orthorhombic tridymite (silicon(IV) oxide) (space group C222₁), +1.6% uniaxial strain along [100], other dimensions held; HSE06; computed band gap: 7.28 eV; vs experiment: unstrained SiO2 (phase not stated): band gap 9.0 eV (indirect)
1T-stannic selenide, +1.8% shear strain between [1-100] and [0001]; GW (G0W0 from PBE); computed band gap: 1.14 eV; vs experiment: SnSe2 (P-3m1): band gap 1.0 eV (n-type)